Calculated properties

## Ru4Al3Ga (Im-3m)
LDA results
volume: 12.9 Å³/atom

## SiGe (R3)
SCAN results
density of states within about 0.2 eV of the Fermi level: 0.074 states/eV per atom